{"formula": "an SnS-type monolayer of SnTe", "case": "at +2% strain along the armchair axis with the other axis held, relaxed from a polar start", "xc": "r²SCAN", "remark": "not checked against measurements", "lattice parameter in the armchair direction [Å]": 4.783, "zigzag lattice constant [Å]": 4.505, "distance between the top and bottom atomic planes [Å]": 2.96, "polar cation displacement along the armchair direction [Å]": 0.351, "in-plane 2D polarization [pC/m]": 301, "effective charge from the dipole moment per metal atom divided by its polar displacement [e]": 5.8}
{"formula": "single-layer SnSe with the SnS-type structure", "case": "zigzag strain: +4%, armchair axis: fixed, ions relaxed, initial structure: polar", "xc": "r²SCAN", "remark": "not checked against measurements", "lattice parameter in the armchair direction [Å]": 4.609, "zigzag lattice constant [Å]": 4.324, "distance between the top and bottom atomic planes [Å]": 2.87, "polar cation displacement along the armchair direction [Å]": 0.479, "in-plane 2D polarization [pC/m]": 329, "effective charge from the dipole moment per metal atom divided by its polar displacement [e]": 4.3}
{"formula": "an SnS-type monolayer of SnS", "case": "at -1% biaxial strain, relaxed from a polar start", "xc": "r2SCAN+rVV10", "remark": "not checked against measurements", "lattice parameter in the armchair direction [Å]": 4.293, "zigzag lattice constant [Å]": 3.925, "distance between the top and bottom atomic planes [Å]": 3.01, "polar cation displacement along the armchair direction [Å]": 0.398, "in-plane 2D polarization [pC/m]": 334, "effective charge from the dipole moment per metal atom divided by its polar displacement [e]": 4.4}
{"formula": "an SnS-type monolayer of GeS", "case": "at -2% biaxial strain, relaxed from a polar start", "xc": "r²SCAN", "remark": "not checked against measurements", "lattice parameter in the armchair direction [Å]": 4.596, "zigzag lattice constant [Å]": 3.465, "distance between the top and bottom atomic planes [Å]": 2.62, "polar cation displacement along the armchair direction [Å]": 0.682, "in-plane 2D polarization [pC/m]": 570, "effective charge from the dipole moment per metal atom divided by its polar displacement [e]": 4.2}
{"formula": "an SnS-type monolayer of GeSe", "case": "at -1% biaxial strain, relaxed from a polar start", "xc": "r2SCAN+rVV10", "remark": "not checked against measurements", "lattice parameter in the armchair direction [Å]": 4.570, "zigzag lattice constant [Å]": 3.735, "distance between the top and bottom atomic planes [Å]": 2.58, "polar cation displacement along the armchair direction [Å]": 0.547, "σ_2D along the armchair direction (tensile > 0) [N/m]": -0.40, "2D normal stress along the zigzag axis (tension positive, compression negative) [N/m]": -0.74}